Task: estimate the r2SCAN+U result for LiAgPuO4 (Imma).
Answer: Pu–O nearest-neighbor distance 1.85 Å, Li–O nearest-neighbor distance 2.01 Å and Ag–O nearest-neighbor distance 2.14 Å

Q: What does HSE06 give for CuPdF5 (C2/c)?
A: The computed band-gap energy is 1.5 eV.